DFT results

MgSnS2 [P3m1] was studied in r2SCAN, where its volume equals 25 Å³/atom.
Within r2SCAN, monoclinic CaSr3Cl4Br4 [Cm] is found to have a volume of 32 Å³/atom.
Within revTPSS, rhombohedral Pt2Ti2GeSi [R3m] is found to have a formation energy of -0.9 eV/atom.
Within r2SCAN+D3(BJ)-ATM, LaY2Cd [P4/mmm] is found to have a volume of 30 Å³/atom.
tetragonal Zn2MnBa2As2O2 [I4/mmm] was studied in PBEsol+DMFT, where its largest lasting moment of a d shell in the paramagnet equals 4.695 μB and its largest instantaneous moment of a d shell equals 4.724 μB.
TaNb3Ru4 [Imm2] was studied in PBEsol, where its formation energy equals -0.2 eV/atom.
Sr2Au2Sn [C2/m] was studied in PBEsol, where its computed band gap equals 0.0 eV.
Within HSE06, δ-SnAu (+2.4% biaxial strain in the (0001) plane) (remark: without LO-TO splitting) is found to have a highest zone-center phonon frequency of 164 cm-1.